{"compound": "orthorhombic NiGe", "method": "anisotropic Eliashberg theory in r2SCAN", "anisotropic Eliashberg Tc with the r2SCAN functional (incl. SOC correction, if any) [K]": 0.0}
{"compound": "HfGeAs", "space_group": "P4/nmm", "system": "(001) surface", "method": "DFT-r2SCAN", "work function φ [eV]": 5.13}
{"compound": "Li3Zr4Ni4In3Sn", "space_group": "R3m", "system": "temperature: 300, bands: hse06, carriers: electrons, doping: 19", "method": "strained cells' levels (r2SCAN, without spin-orbit coupling)", "electron DP constant [eV]": 0.1}
{"compound": "TiAuAl", "space_group": "F-43m", "method": "DFT-r2SCAN", "heat of formation [eV per atom]": -0.51}
{"compound": "Li2AlB2", "space_group": "R-3m", "method": "r2SCAN+rVV10", "heat of formation [eV per atom]": -0.10}
{"compound": "Li2MgSe2", "space_group": "R3m", "method": "DD-RSH-CAM with spin-orbit coupling", "theoretical energy gap [eV]": 4.72}
{"compound": "mitrofanovite Pt3Te4", "space_group": "R-3m", "method": "r2SCAN+D4", "bulk modulus K [GPa]": 62}
{"compound": "Tl5SrTiTaSe8", "space_group": "P2", "method": "r2SCAN+rVV10", "density [g/cc]": 6.86, "signed distance to the hull of all other phases (positive above) [meV/atom]": 34, "cohesive energy (E_coh) [eV per atom]": 3.97}